Calculated properties

Nb2CuAl in I4/mmm; DFT-PBEsol; c13 148.8 GPa; c33 195.3 GPa; c44 124.9 GPa; ħω_p (directional average) 5.369 eV; basal-plane Drude plasma energy ħω_p 6.224 eV; Drude plasma energy ħω_p along the c axis 3.003 eV